Calculated properties

CH3-covered Mo/Si-terminated tetragonal MoSi2(110), supercell area of 1.25 nm² | optB88-vdW//rev-vdW-DF2 (remark: not checked against measurements; the surface itself rearranges; a forced packing, past saturation) | E_ads per adsorbate at 11.2 nm⁻² (average, negative = bound) -1.54 eV | E_ads per adsorbate at 12.0 nm⁻² (average, negative = bound) -1.32 eV
tungsten (110) surface with adsorbed C6H6, supercell area of 1.78 nm² | RPBE//rev-vdW-DF2 (remark: not checked against measurements; a forced packing, past saturation) | E_ads per adsorbate at 3.9 nm⁻² (average, negative = bound) 0.89 eV